We ran DFT-r2SCAN on H_O (one H on an O site) in amorphous In-Sn-Zn oxide with In:Sn:Zn = 1:1:1 (charge 0, with H bonded to Sn at 1.81 Å, and 2.38 Å from the nearest O) (remark: a learned potential made the glass) and found that its Bader charge of the hydrogen atom is -0.45 e.
When cleavage through a sheet of interstitial H in the (100) plane of Cu (space group Fm-3m, #225) (3.92 H per nm² or 1 per 4 primitive cells of the plane, neutral cell, cut between atomic planes 1.79 Å apart, with H on the relaxed surface after cleaving) is calculated with DFT-r2SCAN, the net Bader charge of hydrogen is -0.30 e, the shortest H-Cu interatomic distance is 1.857 Å and the H height above the topmost host atom is 0.57 Å.